Computed values

[MACE-MPA-0 (machine-learned potential)] La-In compound LaIn6 (P4/nbm, tetragonal): volume = 27.9 Å³ per atom
[GGA-PBEsol] Ag2InSe2S (Cc, monoclinic): density of states within about 0.4 eV of the Fermi level = 0.491 states/eV per atom, shear modulus (Hill average) = 10.23 GPa, Young's modulus (Hill average) = 29.03 GPa, Poisson's ratio (Hill average) = 0.418, longitudinal speed of sound in a polycrystal = 3.578 km/s, transverse speed of sound in a polycrystal = 1.339 km/s
[vdW-DF-C09] HgZnSTe (Cm, monoclinic): volume = 27.3 Å³ per atom
[HSE] Zr4Ti3N7 (zirconium titanium nitride) (P-1, triclinic), neutral Zr vacancy (V_Zr) (site 1 of 2), 28-atom supercell: density of states within about 0.4 eV of the Fermi level = 0.237 states/eV per atom
[GGA-PBEsol] Zr2W2C3 (R-3m), Hf substituting for W, 1 in 8: substitution energy = -0.74 eV
[HSE] Ti2Mo3Si4 (P21/c), (010) surface, 13.2 Å film: calculated band gap = 0.00 eV
[vdW-DF2] In6GaAlN8 (indium gallium aluminum nitride) (Cm, monoclinic), neutral In vacancy (V_In) (site 4 of 6), 32-atom supercell: net spin moment of the cell = 2.999 μB, largest spin moment on one atom = 0.485 μB
[HSE] A15 Nb3Ge (Pm-3n, cubic), substitutional Na impurity at the Ge site (Na_Ge), on 1 of 8 sublattice sites: density of states within about 0.4 eV of the Fermi level = 0.785 states/eV per atom
[HSE] MgZnS2 (magnesium zinc sulfide) (P-4m2, tetragonal), substitutional In impurity at the Mg site (In_Mg), on 1 of 8 sublattice sites (remark: doubtful: it includes the strain energy of another functional's geometry): substitution energy = 3.23 eV
[HSE] BaMg2As2 (barium magnesium arsenide) (I4/mmm, tetragonal), (100)-oriented surface, 12.9 Å thick: calculated smallest direct gap = 0.999 eV
[r²SCAN] LiCd2La3Pd3 (Amm2) (remark: doubtful: it includes the strain energy of another functional's geometry): energy of mixing from LiLaPd and CdLaPd in the P-62m structure = 2.506 meV/atom
[HSE06+D3(BJ)] TaMo2S6 (tantalum molybdenum sulfide) (Cm, monoclinic), two-dimensional structure, number of layers: 2: density of states within about 0.2 eV of the Fermi level = 0.202 states/eV per atom
[r²SCAN] Yb3Si5 (P31m) (remark: doubtful): density of states within about 0.4 eV of the Fermi level = 4.166 states/eV per atom
[HSE] Rh2Ni2AsP (P4mm, tetragonal), neutral Rh-on-As antisite defect (Rh_As), 24-atom supercell: spin polarisation near the Fermi level = -26.80 %, net spin moment of the cell = 4.736 μB, largest spin moment on one atom = 1.496 μB
[revTPSS] Sn4SiGe3 (Pmm2, orthorhombic), neutral Ge vacancy (V_Ge) (next to 2 Ge and 2 Sn), 32-atom supercell, referenced to the pure elements (remark: doubtful: it includes the strain energy of another functional's geometry): formation energy = 0.60 eV
[GGA-PBEsol] LaPdAg2In4 (R-3m), neutral Pd vacancy, 32-atom cell, from the pure elements: formation energy = 1.09 eV
[r²SCAN] V-Rh-Al compound V2Rh9Al (P4/mmm, tetragonal), substitutional In impurity at the Al site (In_Al), on 1 of 4 sublattice sites: substitution energy = 1.22 eV
[HSEsol] SrCu2AsSb (P4/nmm), (100) surface, 4.4 Å film: density of states within about 0.2 eV of the Fermi level = 0.271 states/eV per atom
[GGA-PBEsol] RbFeS2 (C2/c), (001) surface, 7.2 Å film: ionization potential = 4.41 eV
[rev-vdW-DF2] Sc-Ru-Pd compound Sc2RuPd (P4/mmm, tetragonal), (110)-oriented surface, 9.1 Å thick (remark: doubtful: it includes the strain energy of another functional's geometry): surface energy = 1.90 J/m²
[r²SCAN] chalcopyrite MgSiP2, substitutional Hf impurity at the Mg site (Hf_Mg), on 1 of 10 sublattice sites (remark: doubtful: two programs disagree under PBEsol): net spin moment of the cell = 1.925 μB, largest spin moment on one atom = 0.745 μB
[MVS] SrRuIrSi2 (I-4m2), (100) surface, 8.3 Å film: density of states within about 0.2 eV of the Fermi level = 0.473 states/eV per atom
[SCAN+rVV10] Ni-Ag-Sn compound Ni3Ag3Sn2 (R-3m, rhombohedral) (remark: doubtful: it includes the strain energy of another functional's geometry): formation energy = 0.04 eV per atom
[SevenNet-0 (machine-learned potential)] KInTe2 (potassium indium telluride) (I-42d, tetragonal) (remark: doubtful: the cell is unstable against strain in DFT): elastic constant C44 = 6.26 GPa, Poisson's ratio (Hill average) = 0.333, longitudinal speed of sound in a polycrystal = 2.440 km/s, transverse speed of sound in a polycrystal = 1.221 km/s, elastic Debye temperature = 117.6 K
[HSE] PtPd2Ag6 (C2/m), (100) surface, 8.4 Å film: density of states within about 0.2 eV of the Fermi level = 0.233 states/eV per atom
[DFT-LDA] Ti3Zn2N (titanium zinc nitride) (P4132, cubic), (001)-oriented surface, 8.4 Å thick: calculated band gap = 0.00 eV
[GGA-PBEsol] CuGePS (R3m, rhombohedral), (11-20)-oriented surface, 3.7 Å thick: surface energy = 0.55 J/m²
[HSE] stannite Ag2CdGeSe4 (I-42m), Zn substituting for Ag, 1 in 8 (remark: doubtful: it includes the strain energy of another functional's geometry): substitution energy = -0.06 eV
[mBEEF] Nb-Cr-Ru compound Nb2CrRu (P4/mmm, tetragonal) (remark: doubtful: it includes the strain energy of another functional's geometry): formation energy = -0.18 eV per atom
[GGA-PBEsol] Ni-Ti compound NiTi (I4/mmm, tetragonal): density of states within about 0.4 eV of the Fermi level = 1.188 states/eV per atom, spin polarisation near the Fermi level = -0.57 %, largest spin moment on one atom = 0.086 μB
[r²SCAN] Zr5Ge4 (zirconium germanide) (P63/mcm, hexagonal), substitutional Ti impurity at the Zr site (Ti_Zr) (7-fold site), on 1 of 20 sublattice sites: substitution energy = 0.62 eV
[GGA-PBEsol] LaIrAs2 (R-3m), neutral As-on-Ir antisite, 32-atom cell: density of states within about 0.4 eV of the Fermi level = 0.238 states/eV per atom